First-principles data

Task: estimate the DFT-r2SCAN result for MgBeSn2P4 (2 1 1) [I-4, No. 82].
Answer: surface energy σ 0.89 J/m2

Q: What does DFT-r2SCAN give for the (110) surface of CaZn2O3 [Immm]?
A: The surface energy σ is 1.06 J/m2.